BeSnAsP (Cc, monoclinic) was studied in r2SCAN, where its calculated density equals 4.61 g/cm³, its energy relative to the most stable decomposition products equals 5 meV atom⁻¹ and its cohesive energy per atom equals 3.60 eV atom⁻¹. Within r2SCAN, the (310) face of Na14Li (P42/mnm, tetragonal) is found to have a surface energy of 0.25 J m-2. Within r2SCAN, Ac6AsS5 (P-3m1) is found to have a calculated density of 7.57 g/cm³, an energy relative to the most stable decomposition products of 6 meV atom⁻¹, a cohesive energy per atom of 5.45 eV atom⁻¹ and a DOS(E_F) of 0.44 per eV per atom. Within r²SCAN+rVV10, GaAlS3 (P321, trigonal) is found to have a calculated bandgap of 2.27 eV.